| formula | case | method | result |
|---|---|---|---|
| intermediate in the aqueous cleavage of the In-P bond of In(OH)2(H2O)-PH2 (a cluster model of InP) by water (helped by NH3) | 3 further explicit waters, etchant at 1 mol/L, hydrolysis; at this point: with the bond whole and no new group other than water on the metal | ωB97M-V/SMD//B3LYP-D4 | WBI(In–P_leaving) 0.35; charge of the central In in Knizia's intrinsic atomic orbital scheme 1.48 e; IAO charge on the leaving P 0.17 e |
| first transition state for NH3-assisted hydrolysis of the In–P bond in In(OH)2(H2O)-PH2 (InP cluster model) in aqueous solution | 3 further explicit waters, etchant at 1 mol/L, hydrolysis; at this point: H transfer | ωB97M-V/SMD//B3LYP-D4 | WBI(In–P_leaving) 0.59; charge of the central In in Knizia's intrinsic atomic orbital scheme 1.42 e; IAO charge on the leaving P -0.03 e |
| the intermediate in the aqueous oxidation of the In-P bond of InCl2(H2O)-PH2 (a cluster model of InP) by Br2 | 3 further explicit waters, etchant at 1 mol/L, multistep oxidation; at this point: with the bond whole and no new group other than water on the metal after the oxidant has split | ωB97M-V/SMD//B3LYP-D4 | WBI(In–P_leaving) 0.43; charge of the central In in Knizia's intrinsic atomic orbital scheme 1.20 e; IAO charge on the leaving P 0.35 e |
| InCl2(H2O)–PH2 molecule in water | prior to attack on the bond marked by the dash | ωB97M-V/SMD//B3LYP-D4 | WBI(In–P_leaving) 0.93; charge of the central In in Knizia's intrinsic atomic orbital scheme 1.11 e; IAO charge on the leaving P -0.23 e; ε_HOMO -9.308 eV; E(LUMO) (may correspond to a diffuse state) 0.065 eV |
| second transition state for hydrolysis of the In–P bond in the InP cluster model InCl2(H2O)-PH2 in water | 3 further explicit waters, in pure water, hydrolysis; at this point: In-P breaks | ωB97M-V/SMD//B3LYP-D4 | WBI(In–P_leaving) 0.12; charge of the central In in Knizia's intrinsic atomic orbital scheme 1.29 e; IAO charge on the leaving P 0.08 e |
| the second transition state in the aqueous cleavage of the In-P bond of In(OH)2(H2O)-PH2 (a cluster model of InP) by HF2⁻ | 3 further explicit waters, etchant at 1 mol/L, a path on which the metal first binds the new group; at this point: H transfer | ωB97M-V/SMD//B3LYP-D4 | WBI(In–P_leaving) 0.67; charge of the central In in Knizia's intrinsic atomic orbital scheme 1.43 e; IAO charge on the leaving P -0.05 e |
| the second transition state in the aqueous cleavage of the In-P bond of In(OH)2(H2O)-PH2 (a cluster model of InP) by acid hydrolysis with H3O⁺ | 3 further explicit waters, etchant at 1 mol/L, hydrolysis; at this point: In-P breaks | ωB97M-V/SMD//B3LYP-D4 | WBI(In–P_leaving) 0.12; charge of the central In in Knizia's intrinsic atomic orbital scheme 1.60 e; IAO charge on the leaving P 0.07 e |
| TS1 for In–P cleavage by HBr in the InP cluster model In(OH)2(H2O)-PH2 in aqueous solution | 3 further explicit waters, etchant at 1 mol/L, its parts already together, a path on which the metal first binds the new group; at this point: In-Br forms | ωB97M-V/SMD//B3LYP-D4 | WBI(In–P_leaving) 0.96; charge of the central In in Knizia's intrinsic atomic orbital scheme 1.28 e; IAO charge on the leaving P -0.21 e; WBI of the forming In–Br bond 0.26 |
| the first intermediate in the aqueous cleavage of the In-P bond of InCl2(H2O)-PH2 (a cluster model of InP) by H3PO4 | 3 further explicit waters, etchant at 1 mol/L, a path on which the metal first binds the new group; at this point: with the bond whole and a new group other than water on the metal | ωB97M-V/SMD//B3LYP-D4 | WBI(In–P_leaving) 0.92; charge of the central In in Knizia's intrinsic atomic orbital scheme 1.06 e; IAO charge on the leaving P -0.23 e |
| fourth intermediate in the aqueous oxidation of the In-P bond of In(OH)2(H2O)-PH2 (a cluster model of InP) by H2O2 | 3 further explicit waters, etchant at 1 mol/L, multistep oxidation; at this point: with the bond whole and a new group other than water on the metal after the oxidant has split | ωB97M-V/SMD//B3LYP-D4 | WBI(In–P_leaving) 0.69; charge of the central In in Knizia's intrinsic atomic orbital scheme 1.38 e; IAO charge on the leaving P 0.86 e |
| the third intermediate in the aqueous oxidation of the In-P bond of In(OH)2(H2O)-PH2 (a cluster model of InP) by H2O2 with H3O⁺ | 3 further explicit waters, etchant at 1 mol/L, its parts already together, multistep oxidation; at this point: with the bond whole and a new group other than water on the metal after the oxidant has split | ωB97M-V/SMD//B3LYP-D4 | WBI(In–P_leaving) 0.55; charge of the central In in Knizia's intrinsic atomic orbital scheme 1.43 e; IAO charge on the leaving P 0.76 e |
| TS1 for In–P cleavage by HF in the InP cluster model In(OH)2(H2O)-PH2 in aqueous solution | 3 further explicit waters, etchant at 1 mol/L, a path on which the metal first binds the new group; at this point: H transfer | ωB97M-V/SMD//B3LYP-D4 | WBI(In–P_leaving) 0.70; charge of the central In in Knizia's intrinsic atomic orbital scheme 1.44 e; IAO charge on the leaving P -0.02 e |